Task: estimate the LAK on r2SCAN geometries result for a Zn atom (bonded to 4 O; 3.70 Å from the defect) at interstitial H (charge -1; as a hydroxyl; nearest metals Zn at 2.2 Å, Zn at 2.4 Å, In at 2.6 Å, In at 2.6 Å and In at 2.7 Å) in a-InZnO (In:Zn = 1:1) (remark: such values missed their lab check; a learned potential made the glass; metals trap two of the electrons, and in HSE06 such forms are almost never as stable as charge +1; includes a lasting rearrangement of the glass).
Answer: electric quadrupole interaction constant C_Q(⁶⁷Zn) 12.0 MHz

Q: What does HSE06 on r2SCAN geometries give for a Zn atom (bonded to 3 O and 1 H; to 4 O without the defect; 1.71 Å from the defect) at an O vacancy holding one H (charge -1; as H on metal; the missing O was bonded to 1 Ga and 3 Zn; nearest metals Zn at 1.7 Å, Zn at 1.8 Å, Zn at 2.3 Å, Ga at 2.8 Å and In at 3.5 Å) in a-InGaZnO (In:Ga:Zn = 1:2:1) (remark: such values missed their lab check; a learned potential made the glass; metals trap two of the electrons, and in HSE06 such forms are almost never as stable as charge +1)?
A: The electric quadrupole interaction constant C_Q(⁶⁷Zn) is 22.1 MHz.